tetragonal Pt5Ni4Cu (space group No. 123) by GGA-PBEsol -> elastic constant C13 198.5 GPa, elastic constant C33 297.8 GPa, elastic constant C44 125.7 GPa, largest spin moment on one atom 0.739 μB, Poisson's ratio (Hill average) 0.324, longitudinal speed of sound in a polycrystal 4.786 km/s
hexagonal FePt5 (space group No. 189) by GGA-PBEsol -> elastic constant C13 200.9 GPa, elastic constant C33 390.6 GPa, elastic constant C44 60.13 GPa, largest spin moment on one atom 3.261 μB, Poisson's ratio (Hill average) 0.366, longitudinal speed of sound in a polycrystal 4.348 km/s
rhombohedral La2BiTe (space group No. 166) by GGA-PBEsol -> elastic constant C13 46.97 GPa, elastic constant C33 75.32 GPa, elastic constant C44 49.72 GPa, Poisson's ratio (Hill average) 0.284, longitudinal speed of sound in a polycrystal 3.567 km/s, transverse speed of sound in a polycrystal 1.960 km/s
Pb3CdS2Se2 (space group R-3m) by GGA-PBEsol -> elastic constant C13 48.48 GPa, elastic constant C33 87.01 GPa, elastic constant C44 33.87 GPa, Poisson's ratio (Hill average) 0.327, longitudinal speed of sound in a polycrystal 3.460 km/s, transverse speed of sound in a polycrystal 1.756 km/s
SrIrCuZn (space group R3m) by GGA-PBEsol -> elastic constant C13 18.89 GPa, elastic constant C33 104.8 GPa, elastic constant C44 13.17 GPa, Poisson's ratio (Hill average) 0.316, longitudinal speed of sound in a polycrystal 3.700 km/s, transverse speed of sound in a polycrystal 1.921 km/s
hexagonal Sc3MnAl3Si2 (space group No. 189) by GGA-PBEsol (remark: not the ground state) -> elastic constant C13 77.77 GPa, elastic constant C33 178.6 GPa, elastic constant C44 103.0 GPa, largest spin moment on one atom 1.575 μB, Poisson's ratio (Hill average) 0.217, longitudinal speed of sound in a polycrystal 7.592 km/s
tetragonal LuMnRuSi2 (space group No. 119) by r²SCAN -> elastic constant C13 98.91 GPa, elastic constant C33 263.7 GPa, elastic constant C44 94.95 GPa, largest spin moment on one atom 3.038 μB, Poisson's ratio (Hill average) 0.261, longitudinal speed of sound in a polycrystal 5.707 km/s
trigonal NaLiZnTe2 (space group No. 156) by GGA-PBEsol -> elastic constant C13 14.01 GPa, elastic constant C33 40.25 GPa, elastic constant C44 11.52 GPa, Poisson's ratio (Hill average) 0.276, longitudinal speed of sound in a polycrystal 3.212 km/s, transverse speed of sound in a polycrystal 1.786 km/s